the reaction Mo((CH3)3CN)2(N(CH3)2)2* → Mo((CH3)3CN)2(N(CH3)2)* + N(CH3)2* on Mo(111)
functional: r²SCAN+rVV10//rev-vdW-DF2
remark: this method puts whole depositions too far uphill
ΔE of reaction with adsorbates at infinite separation: -1.79 eV

chain-breaking step C6* → CCCC* + C2* on the Al/Co-terminated CoAl(110) slab, chain-C6: a chain of bare carbon atoms
functional: r²SCAN+rVV10//rev-vdW-DF2
remark: not checked against measurements; the program warned about an electronic state; the slab's lower magnetic state isn't used
ΔE of reaction with adsorbates at infinite separation: -0.18 eV

β-Si3N4(0001) with 6.0 OH and 6.0 NH per nm², reaction Hacac → acac* + H* (by O-H scission, opening one of the surface's Si-N bonds; Hacac = acetylacetone (enol)), 1.50 nm² cell
functional: r²SCAN+rVV10
remark: not checked against measurements; the slab has a lower form
adsorbed-product state energy with respect to the isolated reactants: 0.74 eV

Ir(111) with a terrace F coverage of 1.0 nm⁻², etch step *IrF + *F → IrF2(g) (the Ir is an adatom, and takes F from the terrace), 1.02 nm² surface cell
functional: rev-vdW-DF2//r²SCAN+rVV10
remark: not checked against measurements
reaction energy with the adsorbed products as the final state: 0.32 eV

the reaction CH2C(C)C(C)CH2O* → CH2C(C)C(C)CHO* + H* on Ru(0001)
functional: r²SCAN+rVV10//rev-vdW-DF2
remark: not checked against measurements
ΔE of reaction with adsorbates at infinite separation: -0.37 eV

amorphous SiO2 with 4.1 Si-CH3 per nm², etch step (*O)3Si(CH3) + HCl(g) → (*O)2SiCl(CH3) + *OH (HCl breaking the Si-O back bond), at the Si that starts bonded to O at 1.61, O at 1.64, O at 1.66 and C at 1.84 Å, whose 1.66 Å bond breaks, 1.45 nm² cell
functional: r²SCAN+rVV10
remark: not checked against measurements; may include the release of crowding strain; one patch of a glass that a learned potential made; one site of one small amorphous model
energy of the product state with respect to the non-interacting reactants: -1.03 eV

amorphous Ta2O5 with 4.7 OH/nm², reaction [C4H9S]* + HfCl4 → Cl* + [C4H9S]HfCl3 at a full inhibitor layer of butanethiol (bound by BuSH + OH* → C4H9S* + H2O; 3.1 per nm²), 1.27 nm² supercell
functional: optB88-vdW//r²SCAN+rVV10
remark: not checked against measurements; one patch of a glass that a learned potential made; the slab has a lower form
reaction energy to the fully separated products, referenced to the separated reactants: 0.94 eV

Si(111) covered by 1 ML F (one per top Si atom), etch step (*Si)3Si• + HF(g) → (*Si)3SiF + H(g) (the dangling bond taking F from HF), 1.15 nm² surface cell
functional: RPBE//r²SCAN+rVV10
remark: not checked against measurements
energy of the separated products relative to the separated reactants: 0.48 eV

the reaction cyclo[C(CH3)(SiCl3)CHCHCHCH]* → (MeCp)* + SiCl3* on Si-terminated PtSi(011) (axes b < a < c)
functional: rev-vdW-DF2
remark: not checked against measurements
ΔE of reaction with adsorbates at infinite separation: -0.60 eV

reaction Ni(cyclo[C(CHCH3)CHCHCHCH])(EtCp)* → Ni(EtCp)* + cyclo[C(CHCH3)CHCHCHCH]* on Ni/Si-terminated NiSi(111)
functional: rev-vdW-DF2
remark: this method puts whole depositions too far uphill
ΔE of reaction with adsorbates at infinite separation: -1.09 eV

amorphous Al2O3, reaction Al-O + H2O → Al-OH + H-O of one molecule with one Al-O bond, at one 1.79 Å bond picked as typical, with the attacked Al bonded to 4 O, and the leaving O to 3 Al at angles of 125° and 134° to the bond
functional: PBE0-D3(BJ) on r²SCAN+rVV10 geometries
remark: the same calculation in r2SCAN+rVV10 missed its lab check on reaction energies; a learned potential made the glass; other bonds change too; the search is unsure in glasses with a metal; the attacked bond doesn't fully break
product-state energy with the free molecule plus empty glass as the zero of energy (negative = more stable): 0.44 eV

dissociation of adsorbed CHOH into adsorbed HCO and an adsorbed H atom on Si-terminated MnP-type RhSi(011) (axes b < a < c)
functional: RPBE//rev-vdW-DF2
remark: not checked against measurements
ΔE of reaction with adsorbates at infinite separation: -0.35 eV

reaction W(CH3NCH2)(N(CH3)2)* → W(N(CH3)2)* + CH3NCH2* on Si-terminated tetragonal WSi2(112)
functional: optB88-vdW//rev-vdW-DF2
remark: this method puts whole depositions too far uphill; the surface itself rearranges
ΔE of reaction with adsorbates at infinite separation: 0.45 eV

H-passivated Si(001)-(2×1) with a single C atom in the closest equivalent top-layer position that has no bond to the reaction site, reaction H* + H* → H2(g) (recombinative desorption) at neighbouring atoms of two dimers in one row (Si-H and Si-H), 2.36 nm² surface cell
functional: RPBE//r²SCAN+rVV10
remark: not checked against measurements
energy change of reaction, final state = separated products: 2.07 eV
ΔE(ads. products), pre-desorption reaction energy: 2.09 eV
desorption energy of the gaseous product: -0.02 eV

bare W(110), reaction MoCl5 → MoCl4* + Cl* at a full inhibitor layer of dichlorodimethylsilane (bound by SiMe2Cl2 → SiC2H6* + 2 Cl*; 2.0 per nm²), 1.48 nm² cell
functional: optB88-vdW//r²SCAN+rVV10
remark: not checked against measurements; the inhibitors move aside, over an unknown barrier
adsorbed-product state energy with respect to the isolated reactants: -3.60 eV

elementary step CH3CH(CH3)CH(CH3)CH3* → CH3CH(CH3)C(CH3)CH3* + H* on the Ru/Si-terminated (110) surface of RuSi in the CsCl structure type
functional: optB88-vdW//rev-vdW-DF2
remark: not checked against measurements
ΔE of reaction with adsorbates at infinite separation: 0.66 eV

the reaction MoCp(NH)* → Mo(NH)* + (Cp)* on Mo/N-terminated β-Mo2N(001)
functional: RPBE//rev-vdW-DF2
remark: this method puts whole depositions too far uphill; the program warned about an electronic state
ΔE of reaction with adsorbates at infinite separation: 1.83 eV

the reaction Rh(acac)(cod)* + O* → Rh(acac)* + cyclo[CH(O)CH2CH2CHCHCH2CH2CH]* on Rh(111), acac: acetylacetonate, cod: 1,5-cyclooctadiene
functional: optB88-vdW//rev-vdW-DF2
remark: this method puts whole depositions too far uphill
ΔE of reaction with adsorbates at infinite separation: 1.36 eV

hydroxylated monoclinic ZrO2(-111) with 4.5×10¹⁴ cm⁻² bridging OH groups, reaction O-Zr(C5H5)(NMe2)2* + O3 → O-Zr(NMe2)2(C5H5O3)* (oxidant's insertion; following O-H* + ZrCp(NMe2)3 → O-Zr(C5H5)(NMe2)2* + HNMe2; the grafted Zr is bonded to two O of the surface), 1.33 nm² surface cell
functional: rev-vdW-DF2//r²SCAN+rVV10
remark: not checked against measurements
overall reaction energy, from the separated reactants to the product: -0.96 eV

reaction NH3* + Cl* → NH2* + HCl* on Ni-terminated δ-Ni2Si(100) (axes b < a < c)
functional: RPBE//rev-vdW-DF2
remark: not checked against measurements
ΔE of reaction with adsorbates at infinite separation: 1.27 eV

the reaction H2O* + O* → 2 OH* on Si-terminated Mo5Si3(110)
functional: optB88-vdW//rev-vdW-DF2
remark: not checked against measurements
ΔE of reaction with adsorbates at infinite separation: -0.40 eV

H2* + F* → HF* + H* step on the Al/Ir-terminated (110) facet of IrAl
functional: optB88-vdW//rev-vdW-DF2
remark: not checked against measurements
ΔE of reaction with adsorbates at infinite separation: -0.01 eV

pristine TiN(100), reaction MeSH → SMe* + H* (by S-H scission, with the H going to the surface's N; MeSH = methanethiol), 1.16 nm² supercell
functional: RPBE//r²SCAN+rVV10
remark: not checked against measurements
adsorbed-product state energy with respect to the isolated reactants: 0.10 eV

LaAlO3 with an amorphous structure, reaction La-O + HF → La-F + H-O of one molecule with one La-O bond, at one 2.22 Å bond selected for low product energy, attacked La coordinated by 6 O, leaving O by 3 La, La–O–La angles of 118° and 127° to the breaking bond
functional: PBE0-D3(BJ) on r²SCAN+rVV10 geometries
remark: the same calculation in r2SCAN+rVV10 missed its lab check on reaction energies; a learned potential made the glass; other bonds change too; the search is unsure in glasses with a metal; the molecule falls apart with no barrier; the attacked bond doesn't fully break
product-state energy with the free molecule plus empty glass as the zero of energy (negative = more stable): -2.56 eV

amorphous WO3 with 4.1 OH/nm² (model of the native oxide on W), reaction O-H* + HfCpCl3 → O-HfCl3* + CpH (HfCpCl3 = trichloro(cyclopentadienyl)hafnium), 1.46 nm² supercell
functional: HSE06-D3(BJ)//r²SCAN+rVV10
remark: not checked against measurements; one patch of a glass that a learned potential made
adsorbed-product state energy with respect to the isolated reactants: -1.26 eV
reaction energy to the fully separated products, referenced to the separated reactants: -0.75 eV
desorption energy of the gaseous by-product: 0.51 eV

Si27C18O45H54 supercell representing low-k OSG (SiCOH) with 2 terminal methyls per 3 Si, reaction Si-CH3 + H2 → Si-H + CH4 of one molecule with one Si-CH3 bond, one bond selected for low E_TS, r = 1.83 Å, θ(Si–C–X) = 110°/111°/113°, nearest neighbors of attacked Si: 3 O and 1 C, of leaving C: 3 H and 1 Si
functional: r²SCAN on r²SCAN+rVV10 geometries
remark: the same calculation in r2SCAN+rVV10 missed its lab check on reaction energies; the glass is a bond-switching model
ΔE_r (free gas + empty glass → reacted glass + free gaseous byproduct, < 0 if favorable): -0.21 eV

Al–F scission step Al(CH3CH(CH2)CH3)F(a) → Al(CH3CH(CH2)CH3)(a) + F(a) on the γ-TiAl(110) slab with Al termination
functional: r²SCAN+rVV10//rev-vdW-DF2
remark: this method puts whole depositions too far uphill; the slab's lower magnetic state isn't used
ΔE of reaction with adsorbates at infinite separation: 0.36 eV

surface step TiBr4* + Al* ⟶ TiBr3* + AlBr* on Al3Ti(110) terminated by Al
functional: RPBE//rev-vdW-DF2
remark: this method puts whole depositions too far uphill; the program warned about an electronic state
ΔE of reaction with adsorbates at infinite separation: -0.26 eV